DFT results

Mn substituting for Fe (site 1 of 2) in FeSi2 (Cmce) (1 in 8) was studied in DFT (PBEsol), where its lattice parameter a equals 9.786 Å, its b lattice parameter equals 7.724 Å, its c-axis lattice parameter equals 7.766 Å, its ⟨d⟩ from the doped site to its 8 NNs equals 2.359 Å and its atomic volume change ΔΩ/Ω0 equals 0.504 %.
Within r2SCAN meta-GGA, Au4Ga3 (Fmm2) is found to have a lattice parameter a of 4.213 Å, a b lattice parameter of 4.220 Å, a c-axis lattice parameter of 27.46 Å, a ρ_calc of 13.57 g/cm³, an average nearest-neighbour interatomic distance of 2.821 Å and an average distance from Au to its 12 nearest neighbors of 2.914 Å.